Simulation summary

At the DFT-PBE level, ordered Sn<sub>0.25</sub>Si<sub>0.75</sub> (R3m) shows a stiffness matrix element C33 of 150.1 GPa and a stiffness matrix element C44 of 41.62 GPa.